Computed values

O vacancy in the near-interface region of amorphous SiO2 on a single MoS2 layer, 6.1 Å into the amorphous SiO2 from interface 1, at a site bonded to 2 Si; HSE06+D3(BJ) (remark: one site in one model; a metastable level; this method missed its lab check); transition level above valence band of monolayer MoS2 (+2/+1): 0.65 eV; transition level below conduction band of monolayer MoS2 (+2/+1): 1.47 eV; transition level above valence band of amorphous SiO2 (+2/+1): 3.38 eV; transition level below conduction band of amorphous SiO2 (+2/+1): 4.10 eV; transition level above valence band of monolayer MoS2 (+1/0): 0.09 eV; transition level below conduction band of monolayer MoS2 (+1/0): 2.03 eV